DFT results

compound & case & theory & remark & EA [eV] \\
\hline
BiSbSTe2 & sheet & revPBE & - & 4.32 \\
InGaTe2 & sheet & GGA-PBEsol & doubtful & 4.03 \\
TiSSe & sheet & LDA & doubtful & 6.05 \\
Si3C5 & sheet & rSCAN & doubtful & 4.16 \\
Al2SeS & sheet & PBE+D3 & doubtful & 3.99 \\
HfZrSnSe6 & sheet, on the lattice of HfZrTiSe6 & HSE & - & 5.36 \\
tungsten telluride & sheet, +1% biaxial strain in its plane & HSEsol & - & 3.57 \\
Bi2Te3 & sheet, +1% biaxial strain in its plane & PW91 & - & 4.60 \\
SnNBr & sheet & MS2 & - & 4.92 \\
copper indium selenophosphate & sheet, +1% uniaxial strain along a shortest lattice vector & r²SCAN & - & 4.32 \\
zirconium molybdate & sheet & revPBE & - & 5.47 \\
MoSe2 & sheet & LDA & - & 3.95 \\
WCSe & sheet, +3% biaxial strain in its plane & GGA-PBEsol & - & 4.22 \\
In5GaTe4Se2 & sheet, +3% biaxial strain in its plane & GGA-PBE & - & 4.28 \\
Mo2SeTe3 & sheet & LDA & doubtful & 4.25 \\
Hf2TiS3Se3 & sheet, +2% biaxial strain in its plane & SCAN & doubtful & 5.35 \\
Zn2PBr & sheet & PBE+D3(BJ) & doubtful & 3.68 \\
ZrPtSe2Te2 & sheet, +3% biaxial strain in its plane & r²SCAN & doubtful & 4.64 \\
Ge2SSe & sheet, -1% biaxial strain in its plane & PBE+SOC & - & 3.36 \\
cadmium(II) bromide & sheet & HSE & - & 3.38 \\
Hf2PtS5Se & sheet & GGA-PBE & doubtful & 4.83 \\
Ge2SeTe & sheet & r2SCAN+rVV10 & - & 3.64 \\
GeSnS2Se2 & sheet & r²SCAN & - & 5.61 \\
W2Se3S & sheet & r²SCAN & doubtful & 3.61 \\